DFT results

| crystal | system | method | remark | ΔE$_{ads}$, reactive, from the gas phase (exothermic < 0) [eV] |
|---|---|---|---|---|
| NF3 adsorbed on Si(100)-(2×1), with one OH and one H on each dimer, and every OH on the same side of the row | coverage 0.85 per nm², reacted: split into N (on Si) and 3 × F (on Si), 3 F-N bonds opened | ωB97M-V//r²SCAN+rVV10 | not checked against measurements; other products may be lower | -10.92 |